Formula, Symmetry, System, Theory, Remark, "Closest argon–yttrium distance, charge state +2 [angstrom]", "Closest argon–fluorine distance, charge state 0 [angstrom]", "Closest argon–fluorine distance, charge state -2 [angstrom]", "Closest argon–fluorine distance, charge state -4 [angstrom]"
orthorhombic YF3, Pnma, interstitial Ar, HSE06 hybrid DFT, this charge state isn't settled, 2.63, 2.62, 2.61, 2.62